Computed values

Within r2SCAN+U, Na2BaUF8 [P1] is found to have a separation of the two highest valence bands in the VBM spin channel of 0.07 eV.
Within r²SCAN, Ca3Th2PuN6 [C2/m, no. 12] is found to have a separation of the two highest valence bands in the VBM spin channel of 0.02 eV.